{"formula": "Ge8Te7Se", "sg": "R3m, #160", "xc": "r²SCAN with spin-orbit coupling", "E_g (r2SCAN+SOC) [eV]": 0.36}
{"formula": "BiInTe", "sg": "Pnma, #62", "xc": "r²SCAN with spin-orbit coupling", "E_g (r2SCAN+SOC) [eV]": 0.29}